Calculated properties

trigonal Zn₂Cd₂S₃Se [No. 156] / MACE-MPA-0 (machine-learned potential) / C44 16.32 GPa / Hill-averaged Poisson ratio 0.338 / longitudinal acoustic velocity (polycrystalline average) 4.221 km s⁻¹ / polycrystalline transverse sound velocity 2.088 km s⁻¹ / θD from the mean sound velocity 241.5 K
In2GeS [R3m] / SevenNet-0 (machine-learned potential) / C44 10.04 GPa / Hill-averaged Poisson ratio 0.386 / longitudinal acoustic velocity (polycrystalline average) 3.225 km s⁻¹ / polycrystalline transverse sound velocity 1.392 km s⁻¹ / θD from the mean sound velocity 152.1 K
hexagonal MoNbN₂ [No. 187] / MACE-MPA-0 (machine-learned potential) / C44 154.9 GPa / Hill-averaged Poisson ratio 0.320 / longitudinal acoustic velocity (polycrystalline average) 7.846 km s⁻¹ / polycrystalline transverse sound velocity 4.039 km s⁻¹ / θD from the mean sound velocity 613.7 K
cubic Pb₃Y [No. 221] / r2SCAN meta-GGA / C44 19.99 GPa / Hill-averaged Poisson ratio 0.418 / longitudinal acoustic velocity (polycrystalline average) 2.556 km s⁻¹ / polycrystalline transverse sound velocity 0.959 km s⁻¹ / θD from the mean sound velocity 105.8 K